Calculated properties

reactant complex (RC) for the ligand-exchange reaction RuOF4 + AlH3 → RuH(O)F3 + AlH2F in the gas phase, spin-zero state
functional: PW6B95-D3(BJ)//ωB97X-D3(BJ)
remark: not checked against measurements
H − H(separated reactants) at 298 K: -48.5 kJ mol⁻¹